r2SCAN meta-GGA run on Ta4W2AuTe in Cmcm finished: ρ = 15.46 g/cm3, energy above the convex hull of competing phases = 104 meV/atom, energy of cohesion = 6.78 eV atom⁻¹, D(E_F) = 0.51 per eV per atom
r²SCAN+rVV10 run on LuPd in Cmcm, (101) surface plane finished: specific surface energy = 1.5 J/m^2
r2SCAN meta-GGA run on LiMn2Si in F-43m finished: ρ = 4.75 g/cm3, energy above the convex hull of competing phases = 55 meV/atom, energy of cohesion = 3.42 eV atom⁻¹, D(E_F) = 0.37 per eV per atom
r²SCAN+rVV10 run on SbP6 in C2/m finished: theoretical energy band gap = 0.0 eV
r²SCAN+U (on a learned potential's structures, which DFT didn't relax again where its forces were small, with any size correction from that potential's own relaxations) run on Ba4Cu3O7 in P42/mmc, ion: O, by: vacancy, directions: 3 (remark: here with no correction for the supercell's size) finished: activation barrier for oxygen vacancy migration in three dimensions = 1.00 eV
r²SCAN+rVV10 run on Cs2Cu2MgI6 in P2_1/m, (100) surface plane finished: specific surface energy = 0.2 J/m^2
r2SCAN meta-GGA run on Sr4Be4Ge19 in I-43m finished: ΔH_f = -0.2 eV atom⁻¹
r2SCAN meta-GGA run on Tl3InZr2O10 in P-1 finished: ΔH_f = -1.9 eV atom⁻¹
HSE06 hybrid DFT run on RaTe (radium telluride) in Pm-3m finished: theoretical min. direct gap = 1.81 eV, bandgap calculated with spin–orbit coupling (SOC) = 1.66 eV
r2SCAN meta-GGA run on HfTi2Mo3C6 in R3m finished: V/N = 11 Å3/atom
r2SCAN meta-GGA run on MnAu6Al2 in C2/m finished: ΔH_f = -0.3 eV atom⁻¹
an optimally tuned hybrid (PBE-based) run on Pb3P4O13 in P1 finished: tuned short-range Hartree–Fock exchange fraction = 32.2 %, spread of the Wannier function used for tuning = 1.02 Å²
the study of a defect in DD-RSH-CAM (with r²SCAN+rVV10's lattice and size correction) run on orthorhombic perovskite strontium hafnate in Pnma, O vacancy finished: DD-RSH-CAM donor ionisation energy E_CBM − E_D of the anion vacancy = 1.88 eV, distance of the deepest charge transition level from the closer band edge, calculated with DD-RSH-CAM = 2.79 eV
r2SCAN meta-GGA run on SrV2O6 (strontium metavanadate) in Pnma finished: ρ = 4.22 g/cm3, energy above the convex hull of competing phases = -3 meV/atom, energy of cohesion = 5.95 eV atom⁻¹
r²SCAN+rVV10 run on CaY7Si8Te24 in R3 finished: V/N = 34 Å3/atom
HSE06 hybrid DFT run on BiCuMg2W4O16 in P2/c finished: theoretical energy band gap = 2.5 eV